gas-phase reaction Ti(MeCp)Et3 → Ti(MeCp)HEt2 + C2H4 by transition-state theory on ωB97M-V//PBE0-D3(BJ) (remark: not checked against measurements) -> log10 of the first-order rate coefficient at the high-pressure limit, in s⁻¹, at 200 °C -1.8, log10 of the first-order rate coefficient at the high-pressure limit, in s⁻¹, at 300 °C 0.7, log10 of the first-order rate coefficient at the high-pressure limit, in s⁻¹, at 400 °C 2.5
La,Nb:HfO2, orthorhombic Pbcn, 3.12% La + 3.12% Nb on cation sites, zero stress, one Hf30LaNbO64 special quasirandom structure (SQS) by DFT (LDA) (remark: not checked against measurements) -> short lattice constant of the pseudocubic cell 4.919 angstrom, middle pseudocubic lattice parameter 5.139 angstrom, largest pseudocubic lattice parameter 5.599 angstrom
one Fe atom on free-standing graphene with a four-atom hole (one C and its three neighbours) whose 6 rim atoms each carry one H by RPBE on r2SCAN+rVV10 geometries (remark: the same calculation in r2SCAN+rVV10 missed its lab check) -> E_sheet + E_free atom − E_sheet+atom at the most stable site 1.38 eV, transition-state energy for penetration relative to the free atom -0.45 eV, ΔE_min (ref. adatom on pristine sheet) -1.40 eV, transition-state energy for passing through the sheet, relative to an adatom on the pristine sheet -0.47 eV
amorphous In-Ga-Zn oxide (In:Ga:Zn = 2:1:1), In atom (with a share of the trapped electrons; neighbours O at 2.10, 2.18, 2.35 and 2.52 Å; nearest metal Ga at 2.77 Å; 2.86 Å from the defect) at interstitial H (charge -1; as a hydroxyl; nearest metals Ga at 2.4 Å, Zn at 2.6 Å, Ga at 2.6 Å, Ga at 2.6 Å and In at 2.9 Å) by LAK on r2SCAN geometries (remark: such values missed their lab check, which had only other elements; a learned potential made the glass; the structure isn't a minimum in HSE06; metals trap two of the electrons, and in HSE06 such forms are almost never as stable as charge +1; includes a lasting rearrangement of the glass) -> ¹¹⁵In NQCC (C_Q) -411 MHz, electric-field-gradient (EFG) asymmetry η 0.38
gas-phase reaction Si(CH3)3(OC(CF3)(CHC(CF3)(O))) → Si(CH3)3(OH) + CF3CCC(CF3)O by CCSD(T)//PBE0-D3(BJ) (remark: not checked against measurements) -> ΔH_298K of reaction 173.3 kJ mol⁻¹
non-crystalline Si3N4, reaction Si-N + H2S → Si-SH + H-N of one molecule with one Si-N bond, one typical bond, r = 1.81 Å, θ(Si–N–Si) = 114°/125° to it, nearest neighbors of attacked Si: 4 N, of leaving N: 3 Si by r2SCAN+rVV10 (remark: barely checked against measurements; a learned potential made the glass; other bonds change too; probably about 0.2 eV too low, to judge by coupled cluster on molecules; the highest of 2 saddles; a higher saddle may lie on the way) -> energy of the transition state with respect to the separated reactants (free molecule and glass) 4.89 eV
hydroxylated (110) face of rutile SnO2 with 4.7 terminal OH and 4.7 bridging OH per nm², reaction OH* + MeSO3H → O3SMe* + H2O (surface group's replacement), 1.29 nm² surface cell by r2SCAN+rVV10 (remark: not checked against measurements; sensitive to the slab's thickness) -> reaction barrier starting from an intermediate, E_act 0.62 eV, ΔE_TS with reactants at infinite separation as reference -0.36 eV, reverse barrier from the adsorbed products 0.90 eV, energetic span δE, max(E_j − E_i) with state j after state i, desorption included 0.66 eV
GaN (0001) surface, 2×2, Ga adatoms, otherwise adsorbate-free, reaction H2O(g) → OH* + H* (dissociative adsorption; OH goes to the Ga rest atom and H to the Ga adatom) at an adatom and the nearest rest atom (bare Ga and bare Ga), 1.05 nm² surface cell by r2SCAN+rVV10 -> r(O-Ga), bond formed, in the product geometry 1.81 angstrom, r(H-Ga), bond formed, in the product geometry 1.83 angstrom
4H-SiC [P63mc], Ga migration by the vacancy mechanism, path: the lowest for long-range travel within one plane, on Si's site, paired with a vacancy of Si, charge -1 by DFT (r2SCAN) (remark: a rival form or path lies close; the pair may not be bound; the supercell may bias an open shell's anisotropy; not checked against measurements) -> rate of change of the diffusion barrier with equibiaxial tensile strain in the (001) plane -314 meV/%, minimum strain derivative of the migration barrier over orientations, uniaxial stress along [100] (tensile strain positive) -187 meV/%, largest (most positive) strain coefficient of the migration energy among orientations, under uniaxial tension along [100] -26 meV/%
hydrogen-passivated Si(100)-2×1 surface with one hydrogen atom on each dimer atom, etch step (*O)2(*SiH)SiF + HF(g) → (*O)(*SiH)SiF2 + *OH (HF breaking the Si-O back bond; O inserted in two of its back bonds), 1.18 nm² surface cell by RPBE//r2SCAN+rVV10 (remark: not checked against measurements) -> pre-reaction adsorption energy (negative = favorable) -0.06 eV, product energy minus the sum of the isolated reactant energies -0.25 eV
gaseous WF5(NEt2), name: (diethylamido)pentafluorotungsten by ωB97X-D3(BJ) -> W Hirshfeld charge 0.89 e, lowest F Hirshfeld atomic charge -0.23 e, most positive F net atomic charge by Hirshfeld partitioning -0.18 e, total Hirshfeld charge of the N(C2H5)2 fragment 0.10 e
tetragonal Ru2Al3 [I4/mmm], migration of the nitrogen interstitial, easiest diffusion direction, lying in (001) by r2SCAN+rVV10 + harmonic transition-state theory on rescaled r2SCAN geometries and vibrations (remark: not checked against measurements; reaching this path from the most stable site may cost more) -> log10 of the diffusion coefficient in m²/s at 100 °C -25.3, log10 of the diffusion coefficient in m²/s at 400 °C -16.8, log10 of the diffusion coefficient in m²/s at 800 °C -12.8, diffusion activation energy Q (from the slope of the Arrhenius plot at 400 °C) 1.41 eV, base-10 logarithm of the Arrhenius prefactor for diffusion in m²/s at 400 °C -6.2